First-principles data

SG4 predicts that SrAs2O6 (P-31m, trigonal) has a mean clamped-ion dielectric constant of 3.501, a direction-averaged n(0) of 1.871 and a birefringence n∥ − n⊥ relative to the optic axis of -0.182. DFT (PBEsol) gives KRbFrH3 (C2/m, monoclinic) a mean clamped-ion dielectric constant of 3.261 and a direction-averaged n(0) of 1.806.